Formula	Symmetry	Theory	Result	observed
CsCuCo2Cl8 (cesium copper cobalt chloride)	R-3	r2SCAN+U+rVV10	local magnetic moment on Cu -0.76 μB; local magnetic moment on Co 2.48 μB	-
Y6Pd2S (yttrium palladium sulfide)	P2_1/c	DFT (r2SCAN)	local magnetic moment on Pd 0.03 μB	-
K3Ce3MnS8 (potassium cerium manganese sulfide)	R-3m	r2SCAN+rVV10	local magnetic moment on Ce 0.44 μB; local magnetic moment on Mn 4.40 μB	-
Eu2Cu(SO4)2(OH)4	P21/c	DFT (r2SCAN)	local magnetic moment on Eu 6.13 μB; local magnetic moment on Cu 0.42 μB	-
inverse spinel NFO	Imma	r2SCAN+U	local magnetic moment on Ni 1.64 μB	NiFe2O4 (inverse spinel, Fd-3m): ordered moment 2.22 μB (for Ni, octahedral B site, neutron diffraction)
Mn3NiPt12	P4/mmm	DFT (r2SCAN)	local magnetic moment on Ni 0.97 μB	-
LiCaPuCl6 (lithium calcium plutonium chloride)	P-31c	r2SCAN+rVV10	local magnetic moment on Pu 4.71 μB	-
ScCo2Sb (scandium cobalt antimonide)	Fm-3m	DFT (r2SCAN)	local magnetic moment on Sc -0.21 μB; local magnetic moment on Co 1.27 μB; local magnetic moment on Sb 0.04 μB	-
La3NiWO6S3	P6_3/m	DFT (r2SCAN)	local magnetic moment on Ni 0.69 μB; local magnetic moment on S 0.05 μB	-
RbCo2PdBr8 (rubidium cobalt palladium bromide)	P-1	r2SCAN+U+rVV10	local magnetic moment on Co 2.54 μB; local magnetic moment on Pd -0.47 μB	-
Ti-Rh-In compound Ti12RhIn3	P4/mmm	DFT (r2SCAN)	local magnetic moment on Rh -0.08 μB	-
Ti-Co-Ni compound Ti3CoNi2	P4/mmm	DFT (r2SCAN)	local magnetic moment on Co -1.39 μB; local magnetic moment on Ni 0.11 μB	-
Ac2NpO6 (actinium neptunium oxide)	Pnnm	r2SCAN+U	local magnetic moment on Np 1.02 μB	-
FeTi2O2(PO4)2	P2_1/c	r2SCAN+U	local magnetic moment on Fe 3.49 μB	-
AcAlNpO6 (actinium aluminum neptunium oxide)	P312	DFT (r2SCAN)	local magnetic moment on Np 1.02 μB; local magnetic moment on O -0.04 μB	-
Na2CeVF8 (sodium cerium vanadium fluoride)	P2/m	r2SCAN+U	local magnetic moment on Ce 0.94 μB; local magnetic moment on V 1.52 μB	-